Simulation summary

crystal	system	method	remark	vibrational frequency in the harmonic approximation [cm⁻¹]
α-cristobalite SiO2(101) with 4.9 single silanols per nm²	band of the Hf-O stretch of O bonded to Ge and Hf (mixed with the Ge-O stretch of O bonded to Ge and Hf; one mode per cell) at the reacting site after the step Ge-O-H* + HfCl4 → Ge-O-HfCl3* + HCl (earlier: GeCl4 binds at O-H and loses Cl as HCl, then H2O replaces the grafted group's Cl with OH, releasing HCl (three times)), 1.6 nm² cell	PBEsol	such values missed their lab check in r2SCAN+rVV10; the product may have lower forms	523